Relaxed structures from a DFT study of OCCHCO adsorbed on Rh(100)

They can include metastable forms and reference structures, such as a clean host or a free molecule. Learned potentials proposed many of the starting structures, and made any amorphous part.

A slab (C3HO2Rh80), relaxed in rev-vdW-DF2 with the first 48 atoms held:
86
Lattice="10.7803 0 0 0 10.7803 0 0 0 25" pbc="T T F"
Rh 0 0 6
Rh 2.695 0 6
Rh 5.39 0 6
Rh 8.085 0 6
Rh 0 2.695 6
Rh 2.695 2.695 6
Rh 5.39 2.695 6
Rh 8.085 2.695 6
Rh 0 5.39 6
Rh 2.695 5.39 6
Rh 5.39 5.39 6
Rh 8.085 5.39 6
Rh 0 8.085 6
Rh 2.695 8.085 6
Rh 5.39 8.085 6
Rh 8.085 8.085 6
Rh 1.347 1.347 7.906
Rh 4.043 1.347 7.906
Rh 6.738 1.347 7.906
Rh 9.433 1.347 7.906
Rh 1.347 4.043 7.906
Rh 4.043 4.043 7.906
Rh 6.738 4.043 7.906
Rh 9.433 4.043 7.906
Rh 1.347 6.738 7.906
Rh 4.043 6.738 7.906
Rh 6.738 6.738 7.906
Rh 9.433 6.738 7.906
Rh 1.347 9.433 7.906
Rh 4.043 9.433 7.906
Rh 6.738 9.433 7.906
Rh 9.433 9.433 7.906
Rh 0 0 9.811
Rh 2.695 0 9.811
Rh 5.39 0 9.811
Rh 8.085 0 9.811
Rh 0 2.695 9.811
Rh 2.695 2.695 9.811
Rh 5.39 2.695 9.811
Rh 8.085 2.695 9.811
Rh 0 5.39 9.811
Rh 2.695 5.39 9.811
Rh 5.39 5.39 9.811
Rh 8.085 5.39 9.811
Rh 0 8.085 9.811
Rh 2.695 8.085 9.811
Rh 5.39 8.085 9.811
Rh 8.085 8.085 9.811
Rh 1.357 1.346 11.728
Rh 4.046 1.336 11.735
Rh 6.735 1.369 11.72
Rh 9.456 1.364 11.694
Rh 1.347 4.042 11.728
Rh 6.736 4.062 11.745
Rh 1.339 6.738 11.731
Rh 4.038 6.732 11.725
Rh 9.427 6.734 11.741
Rh 1.338 9.427 11.731
Rh 4.033 9.426 11.708
Rh 6.74 9.432 11.728
Rh 9.435 9.404 11.723
Rh 4.062 4.018 11.759
Rh 9.409 4.034 11.762
Rh 6.741 6.758 11.752
Rh 0.007 0 13.542
Rh 8.169 0.076 13.533
Rh 2.683 8.08 13.548
Rh 2.68 10.773 13.548
Rh 0.011 2.693 13.553
Rh 2.686 2.691 13.557
Rh 5.365 2.704 13.623
Rh 8.111 2.728 13.618
Rh 2.694 5.392 13.554
Rh 5.385 5.406 13.558
Rh 8.088 5.422 13.57
Rh 10.778 5.396 13.557
Rh 5.354 8.09 13.571
Rh 10.763 8.083 13.561
Rh 5.313 10.749 13.635
Rh 8.021 8.212 13.709
C 6.866 0.599 14.904
O 6.759 1.88 15.207
C 6.884 8.891 15.318
C 6.26 10.234 15.537
O 6.987 8.028 16.179
H 5.654 10.333 16.447

A slab (C3HO2Rh80), relaxed in rev-vdW-DF2 with the first 48 atoms held:
86
Lattice="10.7803 0 0 0 10.7803 0 0 0 25" pbc="T T F"
Rh 0 0 6
Rh 2.695 0 6
Rh 5.39 0 6
Rh 8.085 0 6
Rh 0 2.695 6
Rh 2.695 2.695 6
Rh 5.39 2.695 6
Rh 8.085 2.695 6
Rh 0 5.39 6
Rh 2.695 5.39 6
Rh 5.39 5.39 6
Rh 8.085 5.39 6
Rh 0 8.085 6
Rh 2.695 8.085 6
Rh 5.39 8.085 6
Rh 8.085 8.085 6
Rh 1.347 1.347 7.906
Rh 4.043 1.347 7.906
Rh 6.738 1.347 7.906
Rh 9.433 1.347 7.906
Rh 1.347 4.043 7.906
Rh 4.043 4.043 7.906
Rh 6.738 4.043 7.906
Rh 9.433 4.043 7.906
Rh 1.347 6.738 7.906
Rh 4.043 6.738 7.906
Rh 6.738 6.738 7.906
Rh 9.433 6.738 7.906
Rh 1.347 9.433 7.906
Rh 4.043 9.433 7.906
Rh 6.738 9.433 7.906
Rh 9.433 9.433 7.906
Rh 0 0 9.811
Rh 2.695 0 9.811
Rh 5.39 0 9.811
Rh 8.085 0 9.811
Rh 0 2.695 9.811
Rh 2.695 2.695 9.811
Rh 5.39 2.695 9.811
Rh 8.085 2.695 9.811
Rh 0 5.39 9.811
Rh 2.695 5.39 9.811
Rh 5.39 5.39 9.811
Rh 8.085 5.39 9.811
Rh 0 8.085 9.811
Rh 2.695 8.085 9.811
Rh 5.39 8.085 9.811
Rh 8.085 8.085 9.811
Rh 1.342 1.332 11.728
Rh 4.044 1.348 11.715
Rh 6.746 1.333 11.729
Rh 9.433 1.351 11.722
Rh 4.044 4.042 11.715
Rh 9.433 4.039 11.723
Rh 1.342 4.058 11.729
Rh 6.746 4.057 11.729
Rh 4.046 6.745 11.73
Rh 6.743 6.745 11.731
Rh 9.431 6.731 11.738
Rh 1.338 6.751 11.742
Rh 1.339 9.419 11.742
Rh 4.047 9.426 11.73
Rh 6.743 9.425 11.732
Rh 9.43 9.44 11.738
Rh 2.721 0.005 13.546
Rh 5.367 0.003 13.546
Rh 0.01 2.695 13.529
Rh 2.702 2.695 13.548
Rh 5.382 2.695 13.548
Rh 8.073 2.696 13.529
Rh 2.721 5.386 13.546
Rh 5.367 5.387 13.546
Rh 0.077 0.065 13.6
Rh 8.001 0.056 13.607
Rh 0.077 5.325 13.599
Rh 8.001 5.335 13.607
Rh 2.718 8.085 13.558
Rh 5.416 8.085 13.56
Rh 0.069 8.084 13.743
Rh 8.134 8.087 13.748
C 9.402 7.01 15.005
C 9.402 9.163 15.005
O 9.419 5.722 15.206
O 9.421 10.45 15.206
C 9.933 8.086 15.78
H 10.5 8.086 16.716

A slab (C3HO2Rh80), relaxed in rev-vdW-DF2 with the first 48 atoms held:
86
Lattice="10.7803 0 0 0 10.7803 0 0 0 25" pbc="T T F"
Rh 0 0 6
Rh 2.695 0 6
Rh 5.39 0 6
Rh 8.085 0 6
Rh 0 2.695 6
Rh 2.695 2.695 6
Rh 5.39 2.695 6
Rh 8.085 2.695 6
Rh 0 5.39 6
Rh 2.695 5.39 6
Rh 5.39 5.39 6
Rh 8.085 5.39 6
Rh 0 8.085 6
Rh 2.695 8.085 6
Rh 5.39 8.085 6
Rh 8.085 8.085 6
Rh 1.347 1.347 7.906
Rh 4.043 1.347 7.906
Rh 6.738 1.347 7.906
Rh 9.433 1.347 7.906
Rh 1.347 4.043 7.906
Rh 4.043 4.043 7.906
Rh 6.738 4.043 7.906
Rh 9.433 4.043 7.906
Rh 1.347 6.738 7.906
Rh 4.043 6.738 7.906
Rh 6.738 6.738 7.906
Rh 9.433 6.738 7.906
Rh 1.347 9.433 7.906
Rh 4.043 9.433 7.906
Rh 6.738 9.433 7.906
Rh 9.433 9.433 7.906
Rh 0 0 9.811
Rh 2.695 0 9.811
Rh 5.39 0 9.811
Rh 8.085 0 9.811
Rh 0 2.695 9.811
Rh 2.695 2.695 9.811
Rh 5.39 2.695 9.811
Rh 8.085 2.695 9.811
Rh 0 5.39 9.811
Rh 2.695 5.39 9.811
Rh 5.39 5.39 9.811
Rh 8.085 5.39 9.811
Rh 0 8.085 9.811
Rh 2.695 8.085 9.811
Rh 5.39 8.085 9.811
Rh 8.085 8.085 9.811
Rh 1.347 1.341 11.727
Rh 4.049 1.346 11.727
Rh 6.74 1.352 11.74
Rh 9.431 1.361 11.745
Rh 1.36 4.034 11.707
Rh 4.042 4.04 11.726
Rh 6.738 4.037 11.726
Rh 9.438 4.035 11.738
Rh 1.354 6.739 11.712
Rh 4.037 6.74 11.725
Rh 6.726 6.743 11.716
Rh 9.428 6.75 11.728
Rh 4.039 9.434 11.728
Rh 9.431 9.449 11.746
Rh 1.324 9.412 11.759
Rh 6.76 9.423 11.76
Rh 2.698 2.693 13.548
Rh 2.678 5.385 13.546
Rh 5.345 5.393 13.542
Rh 0.006 0.02 13.56
Rh 2.699 0.004 13.554
Rh 5.394 0.007 13.556
Rh 8.084 0.033 13.567
Rh 0.044 2.705 13.556
Rh 5.387 2.695 13.556
Rh 0.029 5.393 13.59
Rh 7.943 5.42 13.611
Rh 0.029 8.089 13.63
Rh 2.701 8.079 13.554
Rh 5.377 8.088 13.552
Rh 8.057 8.109 13.615
Rh 8.147 2.795 13.701
C 9.491 5.988 14.94
O 9.49 7.309 15.168
C 8.551 3.641 15.507
C 8.606 5.11 15.653
O 8.355 2.824 16.382
H 8.013 5.51 16.485

A slab (C3HO2Rh80), relaxed in rev-vdW-DF2 with the first 48 atoms held:
86
Lattice="10.7803 0 0 0 10.7803 0 0 0 25" pbc="T T F"
Rh 0 0 6
Rh 2.695 0 6
Rh 5.39 0 6
Rh 8.085 0 6
Rh 0 2.695 6
Rh 2.695 2.695 6
Rh 5.39 2.695 6
Rh 8.085 2.695 6
Rh 0 5.39 6
Rh 2.695 5.39 6
Rh 5.39 5.39 6
Rh 8.085 5.39 6
Rh 0 8.085 6
Rh 2.695 8.085 6
Rh 5.39 8.085 6
Rh 8.085 8.085 6
Rh 1.347 1.347 7.906
Rh 4.043 1.347 7.906
Rh 6.738 1.347 7.906
Rh 9.433 1.347 7.906
Rh 1.347 4.043 7.906
Rh 4.043 4.043 7.906
Rh 6.738 4.043 7.906
Rh 9.433 4.043 7.906
Rh 1.347 6.738 7.906
Rh 4.043 6.738 7.906
Rh 6.738 6.738 7.906
Rh 9.433 6.738 7.906
Rh 1.347 9.433 7.906
Rh 4.043 9.433 7.906
Rh 6.738 9.433 7.906
Rh 9.433 9.433 7.906
Rh 0 0 9.811
Rh 2.695 0 9.811
Rh 5.39 0 9.811
Rh 8.085 0 9.811
Rh 0 2.695 9.811
Rh 2.695 2.695 9.811
Rh 5.39 2.695 9.811
Rh 8.085 2.695 9.811
Rh 0 5.39 9.811
Rh 2.695 5.39 9.811
Rh 5.39 5.39 9.811
Rh 8.085 5.39 9.811
Rh 0 8.085 9.811
Rh 2.695 8.085 9.811
Rh 5.39 8.085 9.811
Rh 8.085 8.085 9.811
Rh 4.044 1.347 11.724
Rh 9.432 1.366 11.741
Rh 1.349 4.042 11.726
Rh 4.056 4.041 11.726
Rh 6.75 4.05 11.745
Rh 1.339 6.715 11.738
Rh 4.046 6.731 11.729
Rh 6.733 6.716 11.719
Rh 9.433 6.742 11.726
Rh 1.342 9.412 11.736
Rh 4.031 9.432 11.724
Rh 6.711 9.453 11.688
Rh 9.433 9.457 11.717
Rh 1.329 1.32 11.754
Rh 6.758 1.342 11.754
Rh 9.431 4.061 11.754
Rh 0.011 2.684 13.546
Rh 2.738 5.378 13.55
Rh 2.713 8.078 13.549
Rh 5.378 8.088 13.54
Rh 7.99 8.174 13.526
Rh 5.376 0.001 13.55
Rh 8.047 0.045 13.616
Rh 2.705 2.69 13.55
Rh 5.395 2.702 13.555
Rh 8.08 2.734 13.567
Rh 5.422 5.392 13.563
Rh 0.073 8.072 13.637
Rh 0.021 10.779 13.62
Rh 2.704 10.775 13.555
Rh 0.103 5.334 13.664
Rh 8.14 5.532 13.708
C 9.261 8.724 14.91
C 9.52 6.231 15.127
O 9.369 10.007 15.209
C 9.881 7.602 15.551
O 10.07 5.234 15.704
H 10.495 7.7 16.455

A slab (C3HO2Rh80), relaxed in rev-vdW-DF2 with the first 48 atoms held:
86
Lattice="10.7803 0 0 0 10.7803 0 0 0 25" pbc="T T F"
Rh 0 0 6
Rh 2.695 0 6
Rh 5.39 0 6
Rh 8.085 0 6
Rh 0 2.695 6
Rh 2.695 2.695 6
Rh 5.39 2.695 6
Rh 8.085 2.695 6
Rh 0 5.39 6
Rh 2.695 5.39 6
Rh 5.39 5.39 6
Rh 8.085 5.39 6
Rh 0 8.085 6
Rh 2.695 8.085 6
Rh 5.39 8.085 6
Rh 8.085 8.085 6
Rh 1.347 1.347 7.906
Rh 4.043 1.347 7.906
Rh 6.738 1.347 7.906
Rh 9.433 1.347 7.906
Rh 1.347 4.043 7.906
Rh 4.043 4.043 7.906
Rh 6.738 4.043 7.906
Rh 9.433 4.043 7.906
Rh 1.347 6.738 7.906
Rh 4.043 6.738 7.906
Rh 6.738 6.738 7.906
Rh 9.433 6.738 7.906
Rh 1.347 9.433 7.906
Rh 4.043 9.433 7.906
Rh 6.738 9.433 7.906
Rh 9.433 9.433 7.906
Rh 0 0 9.811
Rh 2.695 0 9.811
Rh 5.39 0 9.811
Rh 8.085 0 9.811
Rh 0 2.695 9.811
Rh 2.695 2.695 9.811
Rh 5.39 2.695 9.811
Rh 8.085 2.695 9.811
Rh 0 5.39 9.811
Rh 2.695 5.39 9.811
Rh 5.39 5.39 9.811
Rh 8.085 5.39 9.811
Rh 0 8.085 9.811
Rh 2.695 8.085 9.811
Rh 5.39 8.085 9.811
Rh 8.085 8.085 9.811
Rh 4.029 1.346 11.726
Rh 6.736 1.346 11.726
Rh 1.335 1.354 11.744
Rh 1.353 4.021 11.719
Rh 4.039 4.036 11.729
Rh 6.747 4.019 11.738
Rh 9.433 4.047 11.726
Rh 4.054 6.737 11.724
Rh 6.744 6.717 11.736
Rh 1.375 6.758 11.688
Rh 9.432 6.761 11.717
Rh 4.041 9.432 11.724
Rh 9.433 9.451 11.741
Rh 9.434 1.366 11.754
Rh 1.327 9.428 11.754
Rh 6.756 9.405 11.754
Rh 5.347 2.684 13.55
Rh 2.707 5.393 13.54
Rh 5.372 5.384 13.55
Rh 0.096 5.479 13.526
Rh 8.074 10.77 13.546
Rh 0.005 0.039 13.567
Rh 2.69 0.007 13.555
Rh 2.663 2.698 13.563
Rh 8.011 5.377 13.638
Rh 0.038 8.131 13.616
Rh 2.709 8.087 13.55
Rh 5.38 8.08 13.555
Rh 8.064 8.085 13.62
Rh 5.38 10.775 13.55
Rh 7.982 2.64 13.663
Rh 10.725 2.837 13.707
C 9.605 6.028 14.911
C 9.346 3.534 15.127
O 9.497 7.31 15.21
C 8.986 4.905 15.552
O 8.799 2.537 15.704
H 8.376 5.003 16.459
